Simulation summary

1. amorphous As₂Se₃ network, reaction As-Se + H2 → As-H + H-Se of one molecule with one As-Se bond, at one 2.44 Å bond picked for a low transition state, with the attacked As bonded to 3 Se, and the leaving Se to 2 As at an angle of 84° to the bond, in the product: r²SCAN+rVV10 (remark: a learned potential made the glass) Bader charge of the attacked As 0.61 e, Bader charge of the leaving Se -0.14 e, Bader charge of the molecule's attacking H -0.21 e, Bader charge of the transferred H -0.02 e